The band of the symmetric Si-C stretch of CH3 bonded to Si (mixed with the symmetric Si-O stretch of O bonded to two Si; one mode per cell) at the reacting site before the step O-SiMe3* + AlCl3 → O-AlCl2* + SiMe3Cl (earlier: SiMe3(NMe2) binds at O-H and loses NMe2 as HNMe2) on (101) surface of α-cristobalite SiO2 with 4.9 Q³ silanols/nm² (lateral cell size 1.6 nm²) was studied in PBEsol (remark: such values missed their lab check in r2SCAN+rVV10; less sure, as it couples to atoms that were held), where its harmonic wavenumber equals 586 cm-1.